Simulation summary

formula	space group	case	theory	volume [Å³ per atom]
Si$_{2}$CGe	P6$_{3}$mc	biaxially strained by -2.25% in the (0001) plane	GFN1-xTB (tight binding)	16
TlCa$_{2}$IO$_{6}$	R3	-	MS-PBEl	16
BaSbAsO$_{6}$	P312	pressure: 16 GPa	r2SCAN meta-GGA	13
Cu$_{2}$AgBa$_{2}$	R$\bar{3}$m	-	PET-MAD-S 1.6 (machine-learned potential)	34
NbTa$_{2}$AsB$_{2}$	Amm2	-	HSE12s	14
GaPt$_{2}$Mg	I4/mmm	-	SCAN+rVV10	14
LiLuSTe	P3m1	-	r2SCAN meta-GGA	26
AlTi$_{4}$O$_{2}$S	P$\bar{6}$m2	-	rSCAN	12